MgZnIn2 (space group R3m) | r2SCAN | d_NN(Mg–Zn) 2.81 Å | d_NN(Zn–In) 2.87 Å | d_NN(Mg–In) 3.09 Å
monoclinic K2HgZn2Se4 (space group C2/m) | r2SCAN+rVV10 | d_NN(Zn–Se) 2.42 Å | d_NN(Hg–Se) 2.77 Å | d_NN(K–Se) 3.37 Å
monoclinic Sr2PdAu (space group P2_1/m) | r2SCAN | d_NN(Pd–Au) 2.85 Å | d_NN(Sr–Pd) 3.22 Å
SrTm2S4 (space group Pnma) | r2SCAN | d_NN(Tm–S) 2.65 Å | d_NN(Sr–S) 3.07 Å
monoclinic Cs3KAs2O5 (space group Cm) | r2SCAN | d_NN(As–O) 1.73 Å | d_NN(K–O) 2.66 Å | d_NN(Cs–O) 3.04 Å
SrLaMg2 (space group Fm-3m) | r2SCAN | d_NN(La–Mg) 3.54 Å | d_NN(Sr–Mg) 3.54 Å
hexagonal TiMnAs (space group P-62m) | r2SCAN | d_NN(Mn–As) 2.44 Å | d_NN(Ti–As) 2.66 Å
tetragonal Ti2RhPt (space group P4/mmm) | r2SCAN | d_NN(Ti–Pt) 2.73 Å | d_NN(Ti–Rh) 2.73 Å
tetragonal Sc5Ni2Ag (space group I4/mcm) | r2SCAN | closest Ni–Ni contact distance 2.65 Å | d_NN(Sc–Ni) 2.66 Å | d_NN(Sc–Ag) 2.99 Å
monoclinic PbHfGeO5 (space group C2/c) | r2SCAN | d_NN(Ge–O) 1.75 Å | d_NN(Hf–O) 2.02 Å | d_NN(Pb–O) 2.32 Å
CoNi4Zn (space group P4/mmm) | r2SCAN | d_NN(Co–Ni) 2.46 Å | closest Ni–Ni contact distance 2.46 Å | closest Zn–Zn contact distance 2.50 Å
tetragonal Y9Mg5Rh4 (space group P4/mmm) | r2SCAN | d_NN(Y–Rh) 2.81 Å | closest Mg–Mg contact distance 3.15 Å | d_NN(Y–Mg) 3.28 Å
monoclinic Nb6W2Mo (space group C2/m) | r2SCAN | d_NN(Nb–W) 2.77 Å | d_NN(W–Mo) 2.78 Å | d_NN(Nb–Mo) 2.79 Å | closest Nb–Nb contact distance 2.80 Å
Ti6CoNi (space group I4/mmm) | r2SCAN | d_NN(Ti–Co) 2.59 Å | d_NN(Ti–Ni) 2.59 Å | closest Ti–Ti contact distance 2.84 Å
tetragonal Ca2Pd3AuAl4 (space group P-4m2) | r2SCAN | d_NN(Pd–Al) 2.46 Å | d_NN(Au–Al) 2.54 Å | d_NN(Ca–Pd) 3.30 Å
rhombohedral BaSiH6 (space group R-3m) | r2SCAN | d_NN(Si–H) 1.59 Å | d_NN(Ba–H) 2.66 Å
C14H16B2FeO4 (space group C2/m) | r2SCAN+rVV10 | d_NN(H–C) 1.08 Å | d_NN(B–O) 1.37 Å | closest C–C contact distance 1.42 Å | d_NN(Fe–C) 2.03 Å
Ti2Nb3Pd (space group P-1) | r2SCAN | d_NN(Ti–Pd) 2.69 Å | d_NN(Ti–Nb) 2.76 Å | closest Nb–Nb contact distance 2.77 Å
monoclinic CeAcN2I (space group P2_1/m) | r2SCAN+rVV10 | d_NN(Ce–N) 2.15 Å | d_NN(Ac–N) 2.47 Å | d_NN(Ce–I) 3.52 Å
orthorhombic Pt2Cu5Zn (space group Pbam) | r2SCAN | closest Cu–Cu contact distance 2.59 Å | d_NN(Pt–Zn) 2.59 Å
cubic NbV2Al (space group Fm-3m) | r2SCAN | d_NN(Nb–V) 2.72 Å | d_NN(V–Al) 2.72 Å
orthorhombic LiBiMgO4 (space group Imma) | r2SCAN | d_NN(Bi–O) 2.04 Å | d_NN(Li–O) 2.05 Å | d_NN(Mg–O) 2.11 Å
hexagonal ordered BaZnSn0.5Si0.5 (space group P-6m2) | r2SCAN | d_NN(Zn–Si) 2.61 Å | d_NN(Zn–Sn) 2.61 Å | d_NN(Ba–Zn) 3.53 Å
orthorhombic Ca2GaGe3 (space group Fmmm) | r2SCAN | d_NN(Ga–Ge) 2.42 Å | closest Ge–Ge contact distance 2.49 Å | d_NN(Ca–Ge) 3.19 Å
monoclinic C8H2ClIN2S2Se2 (space group Pc) | r2SCAN+rVV10 | d_NN(C–H) 1.08 Å | d_NN(C–N) 1.32 Å | closest C–C contact distance 1.34 Å | d_NN(C–Cl) 1.71 Å | d_NN(C–S) 1.74 Å | d_NN(C–Se) 1.89 Å
monoclinic FeNbSe3 (space group P2_1/m) | r2SCAN+rVV10 | d_NN(Fe–Se) 2.35 Å | d_NN(Nb–Se) 2.58 Å
monoclinic Hf2MnSi2 (space group C2/m) | r2SCAN | d_NN(Mn–Si) 2.32 Å | closest Si–Si contact distance 2.37 Å | d_NN(Hf–Si) 2.68 Å
B3N3Cl6 (space group R3) | r2SCAN+rVV10 | d_NN(B–N) 1.44 Å | d_NN(N–Cl) 1.71 Å | d_NN(B–Cl) 1.74 Å
K4Cd2SnGe (space group Amm2) | r2SCAN | d_NN(Cd–Ge) 2.61 Å | d_NN(Cd–Sn) 2.77 Å | closest K–K contact distance 3.62 Å | d_NN(K–Ge) 3.65 Å
Pd6PtAg2 (space group C2/m) | r2SCAN | closest Pd–Pd contact distance 2.76 Å | d_NN(Pd–Pt) 2.76 Å | closest Ag–Ag contact distance 2.79 Å
Sr2Ni9Ge (space group Cmmm) | r2SCAN | closest Ni–Ni contact distance 2.41 Å | d_NN(Ni–Ge) 2.43 Å | d_NN(Sr–Ni) 2.89 Å
orthorhombic CoPSe (space group Pca2_1) | r2SCAN | d_NN(Co–P) 2.24 Å | d_NN(P–Se) 2.31 Å